Calculated properties

## TaMo2Cr intermetallic (P4mm)
r2SCAN results
quadrupole coupling size (Cr): 3.92 MHz
highest NQR line (Cr): 1.96 MHz

## lithium yttrium niobium oxide LiY2NbO6 (P21/c)
r²SCAN shifted to the HSE06 gap results
refractive index at long wavelengths: 2.05
electronic permittivity: 4.21
refractive index at 589 nm: 2.09
birefringence at long wavelengths: 0.052
birefringence at 589 nm: 0.056
Abbe number: 34

## YCu12 intermetallic (I4/mmm)
r2SCAN results
volume: 12.9 Å³ per atom

## hafnium molybdenum silicide HfMoSi (Pnma)
r2SCAN results
elastic constant (C11): 335 GPa
elastic constant (C12): 166 GPa
elastic constant (C13): 101 GPa
elastic constant (C22): 273 GPa
elastic constant (C23): 126 GPa
elastic constant (C33): 383 GPa

## Sr2Cr2O5N (P4/mmm)
r²SCAN+U results
nearest neighbours (Cr–N): 1.80 Å
nearest neighbours (Cr–O): 1.94 Å
nearest neighbours (Sr–O): 2.68 Å

## FeCoRh2 (P4/mmm)
r2SCAN results
bulk modulus: 215 GPa

## thallium uranium hafnium telluride Tl2U2HfTe6 (C2/m)
r²SCAN+rVV10 results
site moments (U): 2.69 μB
site moments (Hf): 0.12 μB

## TaNb2W intermetallic (P2/m)
r2SCAN results
states at the Fermi level: 1.02 per eV per atom

## C6H5ClN2O2 (P-1)
HSE06 results
theoretical least direct gap: 2.77 eV
theoretical band gap with spin-orbit coupling: 2.77 eV

## molybdenum nickel boride MoNiB (P21/m)
r2SCAN results
energy of formation: -0.37 eV per atom

## V2Br3Cl3 (P1)
r²SCAN+U+rVV10 shifted to the HSE06 gap results
refractive index at 589 nm (at 30° from b): 2.01
refractive index at 589 nm (at 60° from b): 2.05
refractive index at 589 nm (at 30° from a): 2.25

## Sc2NiIn intermetallic (P4/mmm)
r2SCAN results
field gradient Vzz (Sc): 0.65 ×10²¹ V/m²
field gradient's asymmetry (Sc): 0.00
quadrupole coupling size (Sc): 3.44 MHz
highest NQR line (Sc): 0.738 MHz
field gradient Vzz (Ni): 0.47 ×10²¹ V/m²
field gradient's asymmetry (Ni): 0.00